Simulation summary

slab of Si(001) with an otherwise unterminated 2×1 surface, band of the scissor of SiH2 bonded to two Si (one mode per cell) at the reacting site before the step SiH2* → Si* + H2(g) (bridging the two atoms of one dimer (Si and Si)), lateral cell size 2.4 nm² by rev-vdW-DF2 (remark: not checked against measurements) → out-of-plane IR intensity per cell 58 km/mol
Mo(C2H5)F2(ads) → Mo(C2H5)F(ads) + F(ads) on the Mo(110) surface by RPBE//rev-vdW-DF2 (remark: this method puts whole depositions too far uphill) → energy change of the surface reaction, each species adsorbed on its own -0.25 eV
CuAl2 (copper dialuminide) (space group I4/mcm), ideal stoichiometry by PBEsol + transition-state theory with r2SCAN vibrations (remark: the same calculation in r2SCAN missed its lab check on diffusion in compounds; a lower path may exist) → Ea(Al, ⊥ c, 300 °C) for net transport, non-tracer 1.89 eV, log10 D of Al (D in cm²/s, net transport, not tracer) at 100 °C, perpendicular to the c axis -27.1, log10 D of Al (D in cm²/s, net transport, not tracer) at 300 °C, perpendicular to the c axis -18.2, log10 D of Al (D in cm²/s, net transport, not tracer) at 400 °C, perpendicular to the c axis -15.7
zincblende Zn0.67Mg0.33O with 2.08% Ti and 2.08% charge-compensating vacancies on the cation sublattice, stress-free, Zn30Mg16TiO48 SQS supercell, one configuration by LDA (remark: not checked against measurements) → ΔE vs. wurtzite (B4) 30.1 meV per formula unit
hydrolysis of the Si–N bond in the silicon nitride cluster model Si(NH2)2F-NH2 by water in aqueous solution, model with 3 extra explicit waters, reacting associatively in pure water by DLPNO-CCSD(T)/CBS//B3LYP-D4 plus ωB97M-V/SMD solvation (remark: this method missed its lab check; the change with temperature is unreliable; ωB97M-V's Si-N barriers are far below those from measured etch rates) → log10 of the per-bond transition state theory rate in s⁻¹ at 80 °C in pure H2O -0.1, log10 of the per-bond transition state theory rate in s⁻¹ at 160 °C in pure H2O 0.3
brookite TiO2 with 4 Al for Ti and 4 Sb for Ti in 8 formula units, lowest-energy configuration found, zero stress by LDA (remark: the same calculation in r2SCAN+rVV10 missed its lab check; these methods wrongly put other TiO2 phases below rutile; the brookite cell's phonons weren't tested) → total energy referenced to the rutile polymorph 136.2 meV per formula unit
pseudomorphic Al0.25Ga0.75N on GaN(0001), N atom (bonded to 4 Ga at 1.94 to 1.96 Å; 6.2 Å into the GaN from the interface at the N face (000-1) of GaN) in a stack by PBEsol ΔSCF on HSE06 geometries (remark: atoms' shifts narrowly missed their lab check; one small model of the interface; the alloy is an ordered stand-in) → ΔBE(N 1s) vs. the GaN interior mean 0.00 eV, initial-state component of the nitrogen 1s chemical shift from the mean peak position inside the GaN 0.00 eV, final-state (relaxation) component of the N 1s chemical shift referenced to the mean peak position inside the GaN 0.00 eV
Cl on O's site in amorphous In-Ga oxide (In:Ga = 1:1), at an O site originally bonded to Ga at 1.83 Å, In at 2.11 Å, In at 2.16 Å by r²SCAN (remark: a learned potential made the glass; not checked against measurements; one site in one model; in a larger cell the conduction band may take its electrons) → Ec − ε(+1/-1) -1.07 eV
gaseous InMe(nBu), name: butyl(methyl)indium by ωB97M-V without VV10//ωB97X-D3(BJ) (remark: not checked against measurements) → mean static electronic polarizability ⟨α⟩ 17.0 Å^3
gas-phase reaction InCp + H2O → In(OH) + CpH by r2SCAN-D4//PBE0-D3(BJ) (remark: not checked against measurements) → enthalpy change of the reaction at 298 K 70.0 kJ mol⁻¹
La-doped HfO2/SiO2 on Si(001), O atom (bonded to 2 Si at 1.62 to 1.73 Å with an angle of 153°; 1.7 Å from the defect's centre; at the Si/SiO2 interface at the channel's upper face) at a Si dangling bond (backed by two Si and one O) (charge -1; 0.2 Å into the Si from the Si/SiO2 interface at the channel's upper face) in a stack by HSE06 (remark: one small model of the interface) → q_O (IAO, ground state) -0.89 e
the gas-phase dissociation Fe(chd)(CO)2 → Fe(chd)(CO) + CO, chd: 1,3-cyclohexadiene by PBE0-D3(BJ)//ωB97X-D3(BJ) (remark: not checked against measurements; a ground state's spin is unsure) → energy required to break the bond at T = 0 K 1.13 eV
chlorine interstitial (Cl_i) in a-In-Ga-Zn-O with In:Ga:Zn = 1:3:6, site where the -1 charge state is a chloride anion, Cl coordinated to one Ga at 2.49 Å and two Zn at 2.53 and 2.70 Å, EF at the conduction band edge, with respect to 1/2 Cl2 by HISS (remark: a learned potential made the glass; not checked against measurements; one site in one model) → E^f (q = -1) -1.46 eV
Lu-substituted wurtzite AlN (16.7% cation-site substitution), (0001) layer biaxially strained by +1%, one Al40Lu8N48 quasirandom cell, no configurational averaging by LDA (remark: not checked against measurements) → static dielectric constant perpendicular to c at fixed strain 9.06, low-frequency dielectric constant for E ∥ c, clamped cell 11.57
Al impurity at the fcc-Cu Σ13(320)[001] STGB, substitutional at a Cu site 1.7 Å from the GB plane, one solute per 0.69 nm² by r²SCAN (remark: this method missed its lab check) → segregation energy from substitutional solution in bulk copper (negative when the solute is bound) -0.03 eV
zinc-blende SiGe, Si-site Pd (Pd_Si), ordered alloy, ground-state structure in each charge state by DD-r2SCAN (remark: the same atoms are lower as another defect; the spin is unsure; not checked against measurements) → Ω_rel at q = 0 0.6 Å^3, (dE_f/dε_∥)_min over orientations, (001) biaxial strain, tension positive, q = 0 -81 meV/%, maximum dE_f/dε over defect orientations for biaxial tensile strain in the (001) plane, charge state 0 150 meV/%, rate of change of the formation energy with uniaxial-stress tensile strain along [110], q = 0, lowest value over orientations -39 meV/%, strain sensitivity of the defect formation energy under [110] uniaxial tensile stress, signed maximum over orientations (q = 0) 72 meV/%